DFT results

An In atom (bonded to 5 O; to 6 O without the defect; 2.64 Å from the defect) at an O vacancy (charge 0; the missing O was bonded to 2 In, 1 Ga and 1 Zn; nearest metals Ga at 2.0 Å, Zn at 2.5 Å, In at 2.6 Å, In at 2.9 Å and Zn at 3.3 Å) in amorphous InGaZnO4 of low density (4.75 g/cm³) was studied in LAK on r2SCAN geometries (remark: such values missed their lab check, which had only other elements; a learned potential made the glass), where its ¹¹⁵In quadrupole coupling C_Q (eQV_zz/h) equals 264 MHz.
Within LAK on r2SCAN geometries, an In atom (bonded to 4 O and 1 H; to 5 O without the defect; 1.88 Å from the defect) at interstitial H (charge -1; as H on metal; nearest metals Zn at 1.7 Å, In at 1.9 Å, In at 2.8 Å, Zn at 3.0 Å and Zn at 3.2 Å) in amorphous mixed oxide of indium, gallium and zinc in the atomic proportions 3:1:2 (remark: such values missed their lab check, which had only other elements; a learned potential made the glass; usually not the lowest form at this charge; includes a lasting rearrangement of the glass; the sign means little, as η is near 1) is found to have a ¹¹⁵In quadrupole coupling C_Q (eQV_zz/h) of 316 MHz.
An In atom (bonded to 6 O at 2.08 to 2.52 Å) in amorphous In-Ga-Zn oxide (In:Ga:Zn = 10:1:1) (defect-free, quenched sample 3) was studied in r2SCAN (remark: such values missed their lab check, which had only other elements; a learned potential made the glass), where its ¹¹⁵In quadrupole coupling C_Q (eQV_zz/h) equals -233 MHz and its quadrupolar asymmetry equals 0.55.
An In atom (bonded to 5 O; 3.73 Å from the defect) at an O vacancy holding one H (charge +1; as H on metal; the missing O was bonded to 2 In and 2 Ga; nearest metals Ga at 1.8 Å, Ga at 2.0 Å, In at 2.3 Å, In at 2.4 Å and Ga at 3.4 Å) in amorphous mixed oxide of indium, gallium and zinc in the atomic proportions 4:1:1 was studied in LAK on r2SCAN geometries (remark: such values missed their lab check, which had only other elements; a learned potential made the glass), where its ¹¹⁵In quadrupole coupling C_Q (eQV_zz/h) equals -218 MHz.
An In atom (bonded to 5 O; 2.77 Å from the defect) at interstitial H (charge -1; as a hydroxyl; nearest metals In at 2.6 Å, In at 2.8 Å, In at 2.9 Å, Ga at 3.0 Å and In at 3.1 Å) in amorphous mixed oxide of indium, gallium and zinc in the atomic proportions 2:2:1 was studied in HSE06 on r2SCAN geometries (remark: such values missed their lab check, which had only other elements; a learned potential made the glass; the structure isn't a minimum in HSE06; metals trap two of the electrons, and in HSE06 such forms are almost never as stable as charge +1; includes a lasting rearrangement of the glass), where its ¹¹⁵In quadrupole coupling C_Q (eQV_zz/h) equals -357 MHz.
An In atom (bonded to 6 O; 3.30 Å from the defect) at an O vacancy (charge +2; the missing O was bonded to 1 In and 2 Ga; nearest metals In at 1.9 Å, Ga at 2.0 Å, Ga at 2.1 Å, In at 3.3 Å and In at 3.4 Å) in amorphous In-Ga oxide (In:Ga = 1:2) was studied in HSE06 on r2SCAN geometries (remark: such values missed their lab check, which had only other elements; a learned potential made the glass; includes a lasting rearrangement of the glass), where its ¹¹⁵In quadrupole coupling C_Q (eQV_zz/h) equals 234 MHz.
An In atom (bonded to 5 O at 2.03 to 2.22 Å) in amorphous mixed oxide of indium, gallium and zinc in the atomic proportions 4:2:3 (quenched sample no. 5, free of defects) was studied in r2SCAN (remark: such values missed their lab check, which had only other elements; a learned potential made the glass), where its ¹¹⁵In quadrupole coupling C_Q (eQV_zz/h) equals 302 MHz and its quadrupolar asymmetry equals 0.81.
Within r2SCAN, an In atom (bonded to 5 O; 3.71 Å from the defect) at an O vacancy (charge 0; the missing O was bonded to 2 In and 1 Ga; nearest metals In at 1.7 Å, In at 1.8 Å, Ga at 2.4 Å, In at 3.0 Å and Ga at 3.4 Å) in amorphous mixed oxide of indium, gallium and zinc in the atomic proportions 3:2:1 (remark: such values missed their lab check, which had only other elements; a learned potential made the glass) is found to have a ¹¹⁵In quadrupole coupling C_Q (eQV_zz/h) of -281 MHz and a quadrupolar asymmetry of 0.62.
Within LAK on r2SCAN geometries, an In atom (neighbours O at 2.14, 2.17, 2.22, 2.26 and 2.31 Å; H at 1.97 Å; nearest metal Zn at 3.02 Å; 1.97 Å from the defect) at an O vacancy holding one H (charge +1; as H on metal; the missing O was bonded to 2 In, 1 Ga and 1 Zn; nearest metals In at 2.1 Å, Zn at 2.2 Å, In at 2.2 Å, Ga at 2.5 Å and Zn at 3.0 Å) in amorphous In-Ga-Zn oxide (In:Ga:Zn = 2:1:1) (remark: such values missed their lab check, which had only other elements; a learned potential made the glass) is found to have a ¹¹⁵In quadrupole coupling C_Q (eQV_zz/h) of 147 MHz and a quadrupolar asymmetry of 0.89.
An In atom (bonded to 5 O; 2.69 Å from the defect) at interstitial H (charge -1; as a hydroxyl; nearest metals Ga at 2.5 Å, In at 2.7 Å, In at 3.0 Å, In at 3.0 Å and In at 3.3 Å) in amorphous mixed oxide of indium, gallium and zinc in the atomic proportions 3:1:1 was studied in LAK on r2SCAN geometries (remark: such values missed their lab check, which had only other elements; a learned potential made the glass; it may ionize in a larger cell; metals trap two of the electrons, and in HSE06 such forms are almost never as stable as charge +1; includes a lasting rearrangement of the glass), where its ¹¹⁵In quadrupole coupling C_Q (eQV_zz/h) equals -239 MHz.
Within HSE06 on r2SCAN geometries, an In atom (bonded to 5 O at 2.07 to 2.27 Å) in amorphous oxide of In and Ga in the atomic ratio 3:1 (quenched sample no. 2, free of defects) (remark: such values missed their lab check, which had only other elements; a learned potential made the glass) is found to have a ¹¹⁵In quadrupole coupling C_Q (eQV_zz/h) of -174 MHz.
Within HSE06 on r2SCAN geometries, an In atom (bonded to 5 O and 1 H; to 6 O without the defect; 2.25 Å from the defect) at an O vacancy holding two H (charge +2; as one H on metal and a hydroxyl; the missing O was bonded to 1 In and 2 Zn; nearest metals Zn at 1.9 Å, In at 2.2 Å, Zn at 2.4 Å, In at 3.1 Å and Zn at 3.6 Å) in amorphous mixed oxide of indium, gallium and zinc in the atomic proportions 2:1:3 (remark: such values missed their lab check, which had only other elements; a learned potential made the glass) is found to have a ¹¹⁵In quadrupole coupling C_Q (eQV_zz/h) of -323 MHz.
An In atom (bonded to 6 O at 2.01 to 2.48 Å) in amorphous mixed oxide of indium, gallium and zinc in the atomic proportions 2:1:2 (quenched sample no. 4, free of defects) was studied in r2SCAN with semicore states (remark: such values missed their lab check, which had only other elements; a learned potential made the glass), where its ¹¹⁵In quadrupole coupling C_Q (eQV_zz/h) equals -389 MHz.
An In atom (bonded to 5 O; 3.82 Å from the defect) at an O vacancy (charge +2; the missing O was bonded to 2 In and 2 Zn; nearest metals In at 2.1 Å, Zn at 2.6 Å, Zn at 2.6 Å, In at 2.7 Å and Zn at 3.2 Å) in amorphous oxide of In and Zn in the atomic ratio 1:3 was studied in HSE06 on r2SCAN geometries (remark: such values missed their lab check, which had only other elements; a learned potential made the glass; includes a lasting rearrangement of the glass), where its ¹¹⁵In quadrupole coupling C_Q (eQV_zz/h) equals 276 MHz.
Within r2SCAN, an In atom (bonded to 6 O; 2.87 Å from the defect) at interstitial H (charge -1; as H on metal; nearest metals Zn at 1.7 Å, Zn at 1.7 Å, Zn at 1.8 Å, In at 2.9 Å and Zn at 3.3 Å) in amorphous mixed oxide of indium, gallium and zinc in the atomic proportions 5:1:6 (remark: such values missed their lab check, which had only other elements; a learned potential made the glass; usually not the lowest form at this charge; includes a lasting rearrangement of the glass) is found to have a ¹¹⁵In quadrupole coupling C_Q (eQV_zz/h) of 193 MHz and a quadrupolar asymmetry of 0.69.
An In atom (bonded to 5 O; 2.84 Å from the defect) at interstitial H (charge +1; as a hydroxyl; nearest metals In at 2.7 Å, In at 2.7 Å, In at 2.7 Å, In at 2.8 Å and In at 2.9 Å) in In2O3 (amorphous) was studied in HSE06 on r2SCAN geometries (remark: such values missed their lab check, which had only other elements; a learned potential made the glass), where its ¹¹⁵In quadrupole coupling C_Q (eQV_zz/h) equals -384 MHz.
An In atom (bonded to 5 O; 3.42 Å from the defect) at an O vacancy (charge +2; the missing O was bonded to 1 In and 2 Ga; nearest metals Ga at 1.9 Å, In at 2.5 Å, Ga at 2.7 Å, In at 3.4 Å and Ga at 3.5 Å) in amorphous In-Ga oxide (In:Ga = 1:1) was studied in LAK on r2SCAN geometries (remark: such values missed their lab check, which had only other elements; a learned potential made the glass; includes a lasting rearrangement of the glass), where its ¹¹⁵In quadrupole coupling C_Q (eQV_zz/h) equals 331 MHz.
Within r2SCAN, an In atom (bonded to 6 O; 3.77 Å from the defect) at interstitial H (charge -1; as a hydroxyl; nearest metals Zn at 2.4 Å, Zn at 2.5 Å, Zn at 2.6 Å, In at 2.8 Å and Zn at 3.1 Å) in amorphous mixed oxide of indium, gallium and zinc in the atomic proportions 1:1:2 (remark: such values missed their lab check, which had only other elements; a learned potential made the glass; it may ionize in a larger cell; metals trap two of the electrons, and in HSE06 such forms are almost never as stable as charge +1) is found to have a ¹¹⁵In quadrupole coupling C_Q (eQV_zz/h) of 175 MHz and a quadrupolar asymmetry of 0.68.
An In atom (bonded to 5 O; 2.95 Å from the defect) at interstitial H (charge -1; as a hydroxyl; nearest metals Ga at 2.4 Å, Ga at 2.4 Å, Ga at 2.5 Å, In at 2.7 Å and In at 2.9 Å) in amorphous mixed oxide of indium, gallium and zinc in the atomic proportions 1:4:1 was studied in LAK on r2SCAN geometries (remark: such values missed their lab check, which had only other elements; a learned potential made the glass; metals trap two of the electrons, and in HSE06 such forms are almost never as stable as charge +1; includes a lasting rearrangement of the glass), where its ¹¹⁵In quadrupole coupling C_Q (eQV_zz/h) equals 161 MHz.
Within LAK on r2SCAN geometries, an In atom (bonded to 5 O; 3.93 Å from the defect) at an O vacancy holding one H (charge -1; as H on metal; the missing O was bonded to 1 In and 3 Zn; nearest metals Zn at 1.8 Å, Zn at 2.2 Å, In at 2.3 Å, Zn at 2.5 Å and Zn at 3.1 Å) in amorphous oxide of In and Zn in the atomic ratio 1:5 (remark: such values missed their lab check, which had only other elements; a learned potential made the glass; it may ionize in a larger cell; metals trap two of the electrons, and in HSE06 such forms are almost never as stable as charge +1) is found to have a ¹¹⁵In quadrupole coupling C_Q (eQV_zz/h) of 223 MHz.
Within r2SCAN, an In atom (bonded to 5 O; to 6 O without the defect; 2.49 Å from the defect) at an O vacancy holding one H (charge +1; as H on metal; the missing O was bonded to 3 In; nearest metals In at 2.1 Å, In at 2.3 Å, In at 2.5 Å, In at 3.1 Å and In at 3.2 Å) in amorphous oxide of In and Zn in the atomic ratio 5:1 (remark: such values missed their lab check, which had only other elements; a learned potential made the glass; the sign means little, as η is near 1) is found to have a ¹¹⁵In quadrupole coupling C_Q (eQV_zz/h) of -237 MHz and a quadrupolar asymmetry of 0.97.